Simulation summary

Formula, Space group, Functional, Frequency of ⁴⁵Sc's highest NQR line [MHz]
SnIrSc, Pnma, r2SCAN+rVV10, 4.91